pristine Cu(100), surface Cu atom (bonded to 8 Cu, and to B and Cl of the adsorbate; 0.1 Å above the adsorbate-free surface's top heavy atom; one of 2 alike) beside intact adsorbed BCl3, θ = 0.99 nm⁻² by r2SCAN+rVV10 -> shortest bond length Cu-Cu 2.46 Å, longest bond length Cu-Cu 2.59 Å, bond length Cu-B (to the adsorbate) 2.17 Å, bond length Cu-Cl (to the adsorbate) 2.51 Å